## a-SiO2 (1 OH per 6 Si, Si36O75H6 supercell), one He atom, at one cell's lowest site, centred 3.2 Å from the nearest atom of the undisturbed glass, closest contacts He to O 3.20 Å and He to O 3.35 Å, at rest
r²SCAN+rVV10 results
remark: the glass is a bond-switching model
Bader charge on He: -0.01 e
max. glass-atom displacement: 0.02 Å
glass deformation energy E_def: 0.00 eV

## gas-phase oxidative addition CoCp(CO) + CH4 → CoH(CH3)Cp(CO)
ωB97X-D3(BJ) results
remark: a species has a lower, rearranged form; a species is a high-lying singlet, not what would really form
ΔSr(T = 298 K, P = 1 bar): -158.4 J/(mol K)
zero-point energy correction to the reaction enthalpy: 6.3 kJ mol⁻¹

## the reactant complex of the gas-phase insertion SiH3N(CH3)2 + SiF2 → CH3N(CH3)SiH2SiHF2, singlet
r²SCAN-D4//ωB97X-D3(BJ) results
remark: not checked against measurements
relative enthalpy at 298 K (vs. separated reactants): -77.3 kJ mol⁻¹

## clean Mo(110) surface, (cyclopentadienyl)indium adsorbed, slab cell with a surface area of 1.12 nm²
transition-state theory on rev-vdW-DF2//r²SCAN+rVV10 results
remark: this method missed its lab check on desorption; the adsorbed molecule has a nearly broken bond
Arrhenius activation energy Ea,des for desorption of the intact molecule, T = 250 °C: 2.34 eV
base-10 logarithm of the rate constant for desorption of the intact molecule in s⁻¹ at 150 °C: -10.8
base-10 logarithm of the rate constant for desorption of the intact molecule in s⁻¹ at 250 °C: -5.5
base-10 logarithm of the rate constant for desorption of the intact molecule in s⁻¹ at 350 °C: -1.8
base-10 logarithm of the rate constant for desorption of the intact molecule in s⁻¹ at 450 °C: 0.7